First-principles data

hybrid DFT (HSE06) predicts that the P interstitial (P_i) in ZnTe has a distance from the P atom to its nearest neighbour, Zn (charge +1) of 2.25 Å and a distance from the P atom to its nearest neighbour, Zn (charge -1) of 2.25 Å.